Mo (molybdenum) in Im-3m, cubic, one bromine atom captured by a single vacancy, Br next to 14 Mo, including the vacancy's formation, Br taken from Br2 gas; PBEsol on rescaled r2SCAN geometries (remark: not checked against measurements); E_sol (no ZPE): 2.67 eV; dissolution energy with r2SCAN zero-point correction: 2.68 eV
amorphous SiBCN with 8% H (modelled as Si28B24N54C8H10), one N2 molecule, at one cell's lowest site, centred 3.14 Å from the nearest atom of the undisturbed glass, closest contact N to H 2.78 Å; rev-vdW-DF2 on r2SCAN+rVV10 geometries (remark: not checked against measurements; the glass is a bond-switching model; for the intact gas, which may also react with the glass); E(host + dissolved gas) − E(host) − E(free gas): -0.36 eV
TaN (tantalum(III) nitride) in P-6m2, hexagonal, B at a vacancy trap on the Ta sublattice, B next to 2 N, including the vacancy's formation, B taken from B2H6 with release of H2, removed Ta referred to the pure element; PBEsol on rescaled r2SCAN geometries (remark: not checked against measurements); E_sol (no ZPE): 5.11 eV; dissolution energy with r2SCAN zero-point correction: 4.80 eV
excess Tl atom in non-crystalline InGaZnO4, charge +3, Fermi level at mid-gap, mean over cells' lowest sites; r2SCAN (remark: not checked against measurements; a learned potential made the glass); formation energy with μ_Tl = E(bulk Tl): -0.42 eV; solution energy relative to an isolated Tl atom: -2.50 eV
densified amorphous SiO2, one CO molecule, at one cell's lowest site, centred 2.99 Å from the nearest atom of the undisturbed glass, closest contact O to O 2.91 Å; r2SCAN on r2SCAN+rVV10 geometries (remark: not checked against measurements; the glass is a bond-switching model); E(host + dissolved gas) − E(host) − E(free gas): -0.06 eV
CuAl2 in I4/mcm, B trapped at a vacancy of Cu, B next to 2 Cu and 8 Al, including the vacancy's formation, B taken from α-rhombohedral B, removed Cu referred to the pure element; RPBE on rescaled r2SCAN geometries (remark: not checked against measurements); E_sol (no ZPE): 1.56 eV
excess Ru atom in non-crystalline Hf2Si2O5N2, charge +4, Fermi level at mid-gap, mean over cells' lowest sites; r2SCAN+rVV10 on r2SCAN geometries (remark: not checked against measurements; a learned potential made the glass); formation energy with μ_Ru = E(bulk Ru): 5.58 eV; solution energy relative to an isolated Ru atom: -1.09 eV
organosilicate glass (SiCOH) with 25% of the bridging O atoms replaced by CH2 (Si32C16O48H32 supercell), one Kr atom, at one cell's lowest site, centred 3.05 Å from the nearest atom of the undisturbed glass, closest contact Kr to H 3.11 Å; rev-vdW-DF2 on r2SCAN+rVV10 geometries (remark: not checked against measurements; the glass is a bond-switching model); E(host + dissolved gas) − E(host) − E(free gas): -0.31 eV